DFT results

Ca3UO6 (space group P21/c) was studied in r2SCAN, where its highest LO frequency of the IR-active modes equals 700 cm^-1.
orthorhombic Nd₂SiO₄Se (space group Pbcm) (at T = 300 K) was studied in r2SCAN, where its lattice thermal conductivity (k_L) equals 2.6 W/m-K, its isotopically pure lattice thermal conductivity equals 2.6 W/m-K, its lattice thermal conductivity at a grain size of 100 nm equals 2.0 W/m-K, its lattice contribution to the thermal diffusivity equals 1.3 mm²/s, its C_V/V equals 2.04 MJ/(m³ K) and its heat-capacity-weighted anharmonic linewidth-to-frequency ratio in percent equals 1.6.
Within r²SCAN + SOC, tetragonal Pt₂CdZn (space group P4/mmm) (remark: The undoped crystal's own electrons and holes change the coefficient by 10 μV/K or more up to 10²¹ per cm³ at 300 K, up to 10²¹ at 600 K and up to 10²¹ at 900 K, and the second set's often at heavier doping and lower temperature too. Those values hang on the overlap, and on giving electrons and holes the same relaxation time) is found to have an undoped Seebeck coefficient at room temperature in the density-of-states scattering model of -6 μV/K, an undoped Seebeck coefficient at 600 K in the density-of-states scattering model of -12 μV/K and an undoped Seebeck coefficient at 900 K in the density-of-states scattering model of -15 μV/K.
Within r²SCAN + SOC, mobile electrons in kesterite Cu₂ZnGeTe₄ (remark: The undoped crystal's own electrons and holes change the coefficient by 10 μV/K or more up to 10¹⁹ per cm³ at 300 K, up to 10²⁰ at 600 K and up to 10²⁰ at 900 K, and the second set's often at heavier doping and lower temperature too. Those values hang on the overlap, and on giving electrons and holes the same relaxation time. r2SCAN can close a real gap. HSE06 gives these bands a gap of 0.37 eV) is found to have a peak relaxation-time-normalized power factor at 900 K with S at least 100 μV K⁻¹ in absolute value of 20 ×10¹⁰ W/(m K² s).
InSiS3 (space group P-31m) (at 300 K) was studied in r²SCAN+rVV10, where its phonon frequency below which 50% of the heat is carried for a grain size of 100 nm equals 49 cm^-1 and its phonon frequency below which 90% of the heat is carried for a grain size of 100 nm equals 130 cm^-1.
monoclinic Ba₂ZnBiP (space group P2₁/m) was studied in r²SCAN+rVV10, where its E_hull equals 5 meV atom⁻¹, its crystal binding energy relative to isolated atoms equals 3.47 eV per atom, its ρ equals 5.58 g cm⁻³ and its formation energy with SOC equals -1.016 eV per atom.
Within r2SCAN, tetragonal Gd₂Pd₂O₅ (space group P4₂/m) (at T = 300 K) is found to have a frequency at 50% cumulative lattice thermal conductivity of 50 cm^-1 and a frequency at 90% cumulative lattice thermal conductivity of 164 cm^-1.
Within r²SCAN + SOC, orthorhombic CuS (remark: The undoped crystal's own electrons and holes change the coefficient by 10 μV/K or more up to 10²¹ per cm³ at 300 K, up to 10²¹ at 600 K and up to 10²¹ at 900 K, and the second set's often at heavier doping and lower temperature too. Those values hang on the overlap, and on giving electrons and holes the same relaxation time. r2SCAN can close a real gap. HSE06 gives these bands no gap) is found to have an intrinsic a-axis thermopower at room temperature of 8 μV/K, an intrinsic a-axis thermopower at 600 K of 16 μV/K, an intrinsic a-axis thermopower at 900 K of 24 μV/K, an intrinsic Seebeck coefficient along the b axis at room temperature of 8 μV/K, an intrinsic Seebeck coefficient along the b axis at 600 K of 16 μV/K and an intrinsic Seebeck coefficient along the b axis at 900 K of 23 μV/K.
Within r2SCAN, HfZr2B6 (space group P6/mmm) is found to have a dimensionless electron–phonon coupling (EPC) strength λ of 0.13, a relative contribution of the three lowest phonon branches to λ of 15 %, a T_c of 0.00 K, an anisotropic T_c of 0.00 K, an electronic specific heat coefficient γ including electron-phonon enhancement of 2.1 mJ/(K² mol of formula units) and a total DOS at the Fermi level (both spins) of 0.09 per eV per atom.
Mobile electrons in tetragonal SrLaMgNbO₆ (space group I4̄) was studied in r²SCAN + SOC, where its S at carrier concentration 1e+18 cm⁻³ and T = 900 K equals -820 μV/K, its S at carrier concentration 1e+19 cm⁻³ and T = 900 K equals -621 μV/K, its S at carrier concentration 1e+20 cm⁻³ and T = 900 K equals -423 μV/K and its S at carrier concentration 1e+21 cm⁻³ and T = 900 K equals -228 μV/K.
orthorhombic BaAl₄O₇ (space group Pmn2₁) (at T = 600 K) was studied in r2SCAN, where its frequency at 50% cumulative lattice thermal conductivity equals 270 cm^-1 and its frequency at 90% cumulative lattice thermal conductivity equals 588 cm^-1.
Within r²SCAN + SOC, orthorhombic RuSbAs (space group Pmn2₁) (remark: The undoped crystal's own electrons and holes change the coefficient by 10 μV/K or more up to 10¹⁹ per cm³ at 600 K and up to 10²⁰ at 900 K, and the second set's often at heavier doping and lower temperature too. Those values hang on the gap, and on giving electrons and holes the same relaxation time. r2SCAN usually makes a gap too narrow. HSE06 gives these bands a gap of 0.72 eV) is found to have an a-axis electrical conductivity per relaxation time σ/τ of the undoped material at room temperature of 0.0023 ×10¹⁸ per Ω m s, an a-axis electrical conductivity per relaxation time σ/τ of the undoped material at 600 K of 0.29 ×10¹⁸ per Ω m s, an a-axis electrical conductivity per relaxation time σ/τ of the undoped material at 900 K of 2.0 ×10¹⁸ per Ω m s, a relaxation-time-normalized electrical conductivity of the undoped crystal parallel to the b axis at room temperature of 0.0026 ×10¹⁸ per Ω m s, a relaxation-time-normalized electrical conductivity of the undoped crystal parallel to the b axis at 600 K of 0.32 ×10¹⁸ per Ω m s and a relaxation-time-normalized electrical conductivity of the undoped crystal parallel to the b axis at 900 K of 2.1 ×10¹⁸ per Ω m s.